First-principles data

compound; space group; theory; total magnetic moment per atom [μB per atom]
Mn₂FeIr₂CoGa₂; #115; r2SCAN; 1.41